{"compound": "Be2TiO4", "space_group": "R-3", "system": "(21-31) surface", "method": "r²SCAN", "surface energy [J/m²]": 1.10}
{"compound": "CeThO4(111)", "space_group": "I4_1/amd", "method": "r2SCAN+rVV10", "surface energy [J/m²]": 1.29}
{"compound": "NaTiSi2O6(20-1)", "space_group": "C2/c", "method": "r²SCAN", "surface energy [J/m²]": 1.15}
{"compound": "Li3In3SiTe4Se4(011)", "space_group": "P2", "method": "r2SCAN+rVV10", "surface energy [J/m²]": 0.49}
{"compound": "ZnH(OH)", "space_group": "P3m1", "system": "(11-20) surface", "method": "r2SCAN+rVV10", "surface energy [J/m²]": 0.52}
{"compound": "NiSnGe2As4(111)", "space_group": "I-42m", "system": "without spin polarization", "method": "r2SCAN+rVV10", "surface energy [J/m²]": 0.76}
{"compound": "TiNb2B4(101)", "space_group": "Immm", "method": "r²SCAN", "surface energy [J/m²]": 3.25}
{"compound": "Cs3AgCu2Te2S(110)", "space_group": "Cmcm", "method": "r²SCAN", "surface energy [J/m²]": 0.19}